Calculated properties

formula & system & theory & remark & result \\
\hline
SiCl$_3$F on (010)-oriented NiSi with a mixed Ni/Si terminating layer (crystal axes chosen so that b < a < c) & - & rev-vdW-DF2 & - & zero-point energy change on adsorption 0.02 eV; net Bader charge on the adsorbate -0.05 e; work function change on adsorption (one adsorbate per 1.16 nm²) -0.02 eV; highest harmonic wavenumber of the adsorbate 899 cm-1 \\
cyclo[CH(SiCl3)CHCHCHCH] adsorbed on Si-terminated HfSi(210) (axes b < c < a) & - & rev-vdW-DF2 & - & zero-point energy change on adsorption -0.02 eV; net Bader charge on the adsorbate -0.28 e; work function change on adsorption (one adsorbate per 1.07 nm²) -0.41 eV; highest harmonic wavenumber of the adsorbate 3137 cm-1 \\
CH2CHCCH adsorbed on Al-terminated Ni2Al3(10-11) & - & rev-vdW-DF2 & - & zero-point energy change on adsorption 0.02 eV; net Bader charge on the adsorbate -2.99 e; work function change on adsorption (one adsorbate per 1.21 nm²) 0.01 eV; highest harmonic wavenumber of the adsorbate 2990 cm-1 \\
Al(CH3CH(CH2)CH3)I2 adsorbed on Al/Cu-terminated η2-CuAl(001) (axes b < c < a) & - & rev-vdW-DF2 & - & zero-point energy change on adsorption -0.01 eV; net Bader charge on the adsorbate -0.35 e; work function change on adsorption (one adsorbate per 1.23 nm²) 0.14 eV; highest harmonic wavenumber of the adsorbate 2997 cm-1 \\
Al(C$_2$H$_5$)$_2$F on the Al-terminated (110) surface of D0₂₃ ZrAl$_3$ & - & rev-vdW-DF2 & some starts fell apart, so it may be short-lived & zero-point energy change on adsorption 0 eV; net Bader charge on the adsorbate -1.13 e; work function change on adsorption (one adsorbate per 1.47 nm²) -0.17 eV; highest harmonic wavenumber of the adsorbate 2995 cm-1 \\
AlI on Al/Cu-terminated θ-CuAl$_2$(101) & - & rev-vdW-DF2 & - & zero-point energy change on adsorption 0.03 eV; net Bader charge on the adsorbate 0.17 e; work function change on adsorption (one adsorbate per 1.41 nm²) 0.35 eV; highest harmonic wavenumber of the adsorbate 341 cm-1 \\
Ru(acac)2(CO)2 adsorbed on Ru(10-11) & acac: acetylacetonate & rev-vdW-DF2 & - & zero-point energy change on adsorption -0.23 eV; net Bader charge on the adsorbate -1.69 e; work function change on adsorption (one adsorbate per 1.59 nm²) -0.68 eV; highest harmonic wavenumber of the adsorbate 3064 cm-1 \\
Rh(100) with adsorbed Rh(CH$_2$CHCH$_2$)$_3$ & - & rev-vdW-DF2 & a bond is so stretched that an adsorbate may be little more than its pieces & zero-point energy change on adsorption -0.19 eV; net Bader charge on the adsorbate -0.35 e; work function change on adsorption (one adsorbate per 1.82 nm²) -0.84 eV; highest harmonic wavenumber of the adsorbate 3097 cm-1 \\